First-principles data

Within rev-vdW-DF2, MnNbS4 (No. 38) is found to have a formation energy of -0.91 eV/atom. Within DFT-PBEsol, ordered SnS0.125Te0.875 (No. 47) (-2% biaxial strain in the (100) plane) is found to have a volume of 29.1 Å³/atom. Within PBE+D3(BJ), SeS (No. 1) (P1 order with 33% unlike pairs) is found to have a volume of 23.7 Å³/atom. WHf3Se2Te6 (P3m1) was studied in rev-vdW-DF2, where its volume equals 27.4 Å³/atom.